First-principles data

compound & case & functional & remark & result \\
\hline
an isolated pair of neutral F and S atoms & lowest electronic state found, relative to the separate atoms & scalar-relativistic Hartree-Fock & not checked against measurements & potential energy of interaction with the atoms 0.1 Å apart 10724.4 eV; potential energy of interaction with the atoms 0.125 Å apart 7533.3 eV; potential energy of interaction with the atoms 0.15 Å apart 5568.9 eV; potential energy of interaction with the atoms 0.2 Å apart 3317.0 eV; potential energy of interaction with the atoms 0.25 Å apart 2097.1 eV; potential energy of interaction with the atoms 0.3 Å apart 1385.6 eV \\
isolated system of one neutral krypton atom and one neutral hafnium atom & pair energy minus the sum of the isolated-atom energies, lowest state found & scalar-relativistic LDA & not checked against measurements & potential energy of interaction with the atoms 0.35 Å apart 8835.6 eV; potential energy of interaction with the atoms 0.4 Å apart 6023.3 eV; potential energy of interaction with the atoms 0.45 Å apart 4244.6 eV; potential energy of interaction with the atoms 0.5 Å apart 3050.3 eV; potential energy of interaction with the atoms 0.6 Å apart 1597.7 eV; potential energy of interaction with the atoms 0.7 Å apart 891.7 eV \\
isolated system of one neutral beryllium atom and one neutral fluorine atom & pair energy minus the sum of the isolated-atom energies, lowest state found & scalar-relativistic r2SCAN & not checked against measurements & potential energy of interaction with the atoms 0.6 Å apart 69.17 eV; potential energy of interaction with the atoms 0.7 Å apart 35.59 eV; potential energy of interaction with the atoms 0.8 Å apart 16.06 eV; potential energy of interaction with the atoms 0.9 Å apart 5.070 eV; potential energy of interaction with the atoms 1 Å apart -0.962 eV; potential energy of interaction with the atoms 1.1 Å apart -4.137 eV \\
isolated system of one neutral hafnium atom and one neutral iridium atom & pair energy minus the sum of the isolated-atom energies, lowest state found & scalar-relativistic r2SCAN & not checked against measurements & potential energy of interaction with the atoms 1 Å apart 270.6 eV \\
isolated system of one neutral boron atom and one neutral technetium atom & pair energy minus the sum of the isolated-atom energies, lowest state found & scalar-relativistic r2SCAN & not checked against measurements & potential energy of interaction with the atoms 0.125 Å apart 9915.9 eV; potential energy of interaction with the atoms 0.15 Å apart 7166.5 eV; potential energy of interaction with the atoms 0.2 Å apart 4204.4 eV; potential energy of interaction with the atoms 0.25 Å apart 2720.4 eV; potential energy of interaction with the atoms 0.3 Å apart 1815.6 eV; potential energy of interaction with the atoms 0.35 Å apart 1239.3 eV \\
isolated system of one neutral rhenium atom and one neutral platinum atom & pair energy minus the sum of the isolated-atom energies, lowest state found & scalar-relativistic CCSD(T) & not checked against measurements; lacks spin-orbit coupling, which matters here & potential energy of interaction with the atoms 1.1 Å apart 187.4 eV; potential energy of interaction with the atoms 1.2 Å apart 115.2 eV; potential energy of interaction with the atoms 1.3 Å apart 70.42 eV; potential energy of interaction with the atoms 1.4 Å apart 42.47 eV; potential energy of interaction with the atoms 1.5 Å apart 25.06 eV; potential energy of interaction with the atoms 1.6 Å apart 14.22 eV \\
isolated system of one neutral strontium atom and one neutral cesium atom & pair energy minus the sum of the isolated-atom energies, lowest state found & scalar-relativistic r2SCAN & not checked against measurements & potential energy of interaction with the atoms 0.35 Å apart 8154.4 eV; potential energy of interaction with the atoms 0.4 Å apart 5586.2 eV; potential energy of interaction with the atoms 0.45 Å apart 3991.7 eV; potential energy of interaction with the atoms 0.5 Å apart 2963.7 eV; potential energy of interaction with the atoms 0.6 Å apart 1728.8 eV; potential energy of interaction with the atoms 0.7 Å apart 1025.5 eV \\
an isolated pair of neutral Mg and Ni atoms & lowest electronic state found, relative to the separate atoms & scalar-relativistic PBE0 & not checked against measurements & potential energy of interaction with the atoms 1.6 Å apart 3.535 eV; potential energy of interaction with the atoms 1.8 Å apart 1.149 eV; potential energy of interaction with the atoms 2 Å apart -0.171 eV; potential energy of interaction with the atoms 2.2 Å apart -0.748 eV \\
an isolated pair of neutral Sb and Lu atoms & lowest electronic state found, relative to the separate atoms & scalar-relativistic r2SCAN & not checked against measurements & potential energy of interaction with the atoms 0.9 Å apart 431.9 eV; potential energy of interaction with the atoms 1 Å apart 274.7 eV; potential energy of interaction with the atoms 1.1 Å apart 179.9 eV; potential energy of interaction with the atoms 1.2 Å apart 119.1 eV; potential energy of interaction with the atoms 1.3 Å apart 79.10 eV; potential energy of interaction with the atoms 1.4 Å apart 52.74 eV \\
pair of neutral Rb atoms in vacuum & pair energy minus the sum of the isolated-atom energies, lowest state found & scalar-relativistic LDA & not checked against measurements & potential energy of interaction with the atoms 2.2 Å apart 3.436 eV; potential energy of interaction with the atoms 2.4 Å apart 1.694 eV; potential energy of interaction with the atoms 2.6 Å apart 0.768 eV; potential energy of interaction with the atoms 2.8 Å apart 0.242 eV; potential energy of interaction with the atoms 3 Å apart -0.085 eV; potential energy of interaction with the atoms 3.25 Å apart -0.349 eV \\
pair of neutral Xe atoms in vacuum & pair energy minus the sum of the isolated-atom energies, lowest state found & scalar-relativistic LDA & the same calculation in r2SCAN missed its lab check on noble gases' repulsion below 80 eV & potential energy of interaction with the atoms 0.35 Å apart 10330.3 eV; potential energy of interaction with the atoms 0.4 Å apart 7205.7 eV; potential energy of interaction with the atoms 0.45 Å apart 5166.0 eV; potential energy of interaction with the atoms 0.5 Å apart 3796.2 eV; potential energy of interaction with the atoms 0.6 Å apart 2099.6 eV; potential energy of interaction with the atoms 0.7 Å apart 1270.4 eV \\
pair of neutral Mn atoms in vacuum & pair energy minus the sum of the isolated-atom energies, lowest state found & scalar-relativistic Hartree-Fock & not checked against measurements & potential energy of interaction with the atoms 1.1 Å apart 43.91 eV; potential energy of interaction with the atoms 1.2 Å apart 31.22 eV; potential energy of interaction with the atoms 1.3 Å apart 23.62 eV; potential energy of interaction with the atoms 1.4 Å apart 18.18 eV; potential energy of interaction with the atoms 1.5 Å apart 13.76 eV; potential energy of interaction with the atoms 1.6 Å apart 10.52 eV \\
isolated system of one neutral chlorine atom and one neutral gold atom & pair energy minus the sum of the isolated-atom energies, lowest state found & scalar-relativistic Hartree-Fock & not checked against measurements & potential energy of interaction with the atoms 1.3 Å apart 37.07 eV; potential energy of interaction with the atoms 1.4 Å apart 23.41 eV; potential energy of interaction with the atoms 1.5 Å apart 14.32 eV; potential energy of interaction with the atoms 1.6 Å apart 8.275 eV; potential energy of interaction with the atoms 1.8 Å apart 1.730 eV; potential energy of interaction with the atoms 2 Å apart -0.858 eV \\
isolated system of one neutral argon atom and one neutral lead atom & pair energy minus the sum of the isolated-atom energies, lowest state found & scalar-relativistic CCSD(T) & not checked against measurements; lacks spin-orbit coupling, which matters here & potential energy of interaction with the atoms 1.6 Å apart 19.97 eV; potential energy of interaction with the atoms 1.8 Å apart 9.687 eV; potential energy of interaction with the atoms 2 Å apart 4.664 eV; potential energy of interaction with the atoms 2.2 Å apart 2.195 eV; potential energy of interaction with the atoms 2.4 Å apart 0.984 eV; potential energy of interaction with the atoms 2.6 Å apart 0.399 eV \\
isolated system of one neutral argon atom and one neutral vanadium atom & pair energy minus the sum of the isolated-atom energies, lowest state found & scalar-relativistic ωB97M-V & not checked against measurements & potential energy of interaction with the atoms 0.5 Å apart 870.8 eV; potential energy of interaction with the atoms 0.6 Å apart 518.8 eV; potential energy of interaction with the atoms 0.7 Å apart 315.7 eV; potential energy of interaction with the atoms 0.8 Å apart 190.3 eV; potential energy of interaction with the atoms 0.9 Å apart 118.7 eV; potential energy of interaction with the atoms 1 Å apart 79.17 eV \\
isolated system of one neutral bromine atom and one neutral palladium atom & pair energy minus the sum of the isolated-atom energies, lowest state found & scalar-relativistic MP2 & not checked against measurements & potential energy of interaction with the atoms 0.45 Å apart 3316.8 eV; potential energy of interaction with the atoms 0.6 Å apart 1296.5 eV; potential energy of interaction with the atoms 0.7 Å apart 772.3 eV; potential energy of interaction with the atoms 0.8 Å apart 476.4 eV; potential energy of interaction with the atoms 0.9 Å apart 293.5 eV; potential energy of interaction with the atoms 1 Å apart 179.3 eV \\
isolated system of one neutral manganese atom and one neutral copper atom & pair energy minus the sum of the isolated-atom energies, lowest state found & scalar-relativistic MP2 & not checked against measurements & potential energy of interaction with the atoms 0.8 Å apart 202.4 eV; potential energy of interaction with the atoms 0.9 Å apart 123.1 eV; potential energy of interaction with the atoms 1.2 Å apart 30.38 eV; potential energy of interaction with the atoms 1.3 Å apart 20.22 eV; potential energy of interaction with the atoms 1.4 Å apart 12.78 eV; potential energy of interaction with the atoms 1.5 Å apart 7.968 eV \\
isolated system of one neutral lithium atom and one neutral indium atom & pair energy minus the sum of the isolated-atom energies, lowest state found & scalar-relativistic r2SCAN & not checked against measurements & potential energy of interaction with the atoms 2.4 Å apart -0.679 eV \\
isolated system of one neutral lithium atom and one neutral lutetium atom & pair energy minus the sum of the isolated-atom energies, lowest state found & scalar-relativistic ωB97M-V & not checked against measurements & potential energy of interaction with the atoms 0.4 Å apart 671.5 eV; potential energy of interaction with the atoms 0.45 Å apart 481.5 eV; potential energy of interaction with the atoms 0.5 Å apart 351.6 eV; potential energy of interaction with the atoms 0.6 Å apart 198.5 eV; potential energy of interaction with the atoms 0.7 Å apart 120.3 eV; potential energy of interaction with the atoms 0.8 Å apart 76.58 eV \\
isolated system of one neutral yttrium atom and one neutral ruthenium atom & pair energy minus the sum of the isolated-atom energies, lowest state found & scalar-relativistic MP2 & not checked against measurements; less sure, as one determinant describes the pair poorly; far from CCSD(T), as second order isn't enough & potential energy of interaction with the atoms 1.6 Å apart 1.165 eV; potential energy of interaction with the atoms 1.8 Å apart -4.743 eV; potential energy of interaction with the atoms 2 Å apart -6.163 eV \\
isolated system of one neutral silver atom and one neutral tin atom & pair energy minus the sum of the isolated-atom energies, lowest state found & scalar-relativistic Hartree-Fock & not checked against measurements & potential energy of interaction with the atoms 1.4 Å apart 48.41 eV; potential energy of interaction with the atoms 1.5 Å apart 31.28 eV; potential energy of interaction with the atoms 1.6 Å apart 20.24 eV; potential energy of interaction with the atoms 1.8 Å apart 8.355 eV; potential energy of interaction with the atoms 2 Å apart 3.192 eV; potential energy of interaction with the atoms 2.2 Å apart 0.918 eV \\
an isolated pair of neutral Rh and Ir atoms & lowest electronic state found, relative to the separate atoms & scalar-relativistic LDA & not checked against measurements & potential energy of interaction with the atoms 0.4 Å apart 7783.5 eV; potential energy of interaction with the atoms 0.45 Å apart 5390.0 eV; potential energy of interaction with the atoms 0.5 Å apart 3821.7 eV; potential energy of interaction with the atoms 0.6 Å apart 2071.8 eV; potential energy of interaction with the atoms 0.7 Å apart 1185.8 eV; potential energy of interaction with the atoms 0.8 Å apart 687.3 eV \\
isolated system of one neutral boron atom and one neutral strontium atom & pair energy minus the sum of the isolated-atom energies, lowest state found & scalar-relativistic LDA & not checked against measurements & potential energy of interaction with the atoms 1.5 Å apart 4.953 eV; potential energy of interaction with the atoms 1.6 Å apart 3.206 eV; potential energy of interaction with the atoms 1.8 Å apart 1.031 eV; potential energy of interaction with the atoms 2 Å apart -0.572 eV; potential energy of interaction with the atoms 2.2 Å apart -1.315 eV \\
isolated system of one neutral rhodium atom and one neutral lutetium atom & pair energy minus the sum of the isolated-atom energies, lowest state found & scalar-relativistic CCSD(T) & not checked against measurements; less sure, as one determinant describes the pair poorly & potential energy of interaction with the atoms 1.5 Å apart 12.36 eV; potential energy of interaction with the atoms 1.6 Å apart 4.966 eV \\